Computed values

crystal & case & functional & remark & static permittivity perpendicular to c (at fixed strain) & static permittivity along c (at fixed strain) \\
\hline
wz-ZnO with Y and compensating vacancies on 4.17% and 2.08% of the cation lattice sites, respectively & stress-free, one quasi-random Zn45Y2O48 cell & r2SCAN+rVV10 & not checked against measurements & 9.38 & 10.11 \\
wurtzite-type GaN with magnesium substituted on 12.5% and tungsten on 4.17% of the cation sites & stress-free, one quasi-random Ga40Mg6W2N48 cell & r2SCAN+rVV10 & not checked against measurements & 10.35 & 12.01 \\
wurtzite AlN with Sr on 12.5% of the cation sites and Hf on 12.5% of the cation sites & stress-free, one quasi-random Al36Sr6Hf6N48 cell & HSE06 hybrid DFT & - & 9.76 & 11.64 \\
wurtzite ZnO with 8.33% Cd on the cation sublattice & (0001) film at -3% biaxial strain, one quasi-random Zn44Cd4O48 cell & r2SCAN meta-GGA & not checked against measurements & 8.76 & 9.40 \\